rhombohedral TaPt [R3̄m]; PET-OMat-S (machine-learned potential); G_VRH: 65.94 GPa; E_VRH: 179.3 GPa; E − E(P4/mmm): 298.6 meV per atom; Poisson's ratio (Voigt–Reuss–Hill average): 0.360; polycrystalline longitudinal sound velocity: 4.013 km s⁻¹; polycrystalline transverse sound velocity: 1.878 km s⁻¹
Pb3Cd2SeTe4 [R-3m]; MACE-MPA-0 (machine-learned potential); G_VRH: 15.84 GPa; E_VRH: 42.25 GPa; elastic stiffness c11: 61.77 GPa; elastic stiffness c12: 34.17 GPa; elastic stiffness c13: 31.37 GPa; elastic stiffness c33: 63.78 GPa